Calculated properties

ωB97X-D3(BJ) predicts that the gas-phase ligand exchange Ir(EtCp)(CO)2 + AlH3 → IrH(CO)2 + AlH2(EtCp) has a length of the reacting Ir–C bond in the first reactant of 2.23 Å, an Ir–C Mayer bond order in the first reactant (reacting bond) of 1.79, a Hirshfeld partial charge on the Ir atom of the first reactant of 0.04 e, a R_Al–H (reacting bond in reactant 2) of 1.59 Å, an Al–H Mayer bond order in the second reactant (reacting bond) of 0.95 and an Al Hirshfeld charge (reactant 2) of 0.49 e.
ωB97X-D3(BJ) predicts that the vapor-phase protolysis Ir(cod)Cp + HCOOH -> Ir(HCOO)(cod) + CpH (cod: 1,5-cyclooctadiene) has a length of the reacting Ir–C bond in the first reactant of 2.19 Å, an Ir–C Mayer bond order in the first reactant (reacting bond) of 1.99, a Hirshfeld partial charge on the Ir atom of the first reactant of 0.19 e, a R_H–O (reacting bond in reactant 2) of 0.97 Å and a H–O Mayer bond order in the second reactant (reacting bond) of 0.95.